First-principles data

Compound	Symmetry	Method	Remark	Alloy formation enthalpy from the I4/mmm parent compounds Ca4Bi2O and Ca4As2O [meV per atom]
BiCa4AsO	Cmcm, No. 63	SCAN	doubtful: it includes the strain energy of another functional's geometry	20.42